At the r²SCAN+rVV10 level, CaCd₂As₂ [P3̄m1] shows a magnetic moment of 0.00 μB/atom.
At the r²SCAN+rVV10 level, ClO₃F [R3m] shows a magnetic moment of 0.00 μB/atom.
At the r²SCAN+U level, SrNiCo₂O₆ [P3̄1m] shows a magnetic moment of 0.00 μB/atom.
At the r2SCAN meta-GGA level, YScB₄C₂ [Immm] shows a magnetic moment of 0.00 μB/atom.
At the DFT (PBE) level, β-ZrSi shows a magnetic moment of 0.00 μB/atom.
At the r2SCAN meta-GGA level, NaCuZrS3 [Cmcm] shows a magnetic moment of 0.00 μB/atom.
At the r2SCAN meta-GGA level, LiYGe [P-62m] shows a magnetic moment of 0.00 μB/atom.
According to r²SCAN+rVV10, MnS [P6₃/mmc] has a magnetic moment of 0.00 μB/atom.
According to r2SCAN meta-GGA, Hf2Nb2C3 [R-3m] has a magnetic moment of 0.00 μB/atom.
At the r2SCAN meta-GGA level, CsAg₂Bi [R3̄m] shows a magnetic moment of 0.00 μB/atom.
At the r2SCAN meta-GGA level, Lu₂O₂S [P3̄m1] shows a magnetic moment of 0.00 μB/atom.
According to HSE06 hybrid DFT, spinel Sn₂SiN₄ has a magnetic moment of 0.00 μB/atom.